Compound & System & Method & N↑ − N↓ summed over all In atoms [electrons] & N↑ − N↓ summed over all Mg atoms [electrons] & N↑ − N↓ summed over all O atoms [electrons] \\
\hline
c-indium oxide & indium vacancy neighboring substitutional magnesium on the indium site, net charge -1, electron spin 1/2, host In sites with 6 bonds to O averaging 2.18 Å and 6 averaging 2.19 Å, symmetry close to C1 & HSE06 & 0.00 & 0.00 & 1.00 \\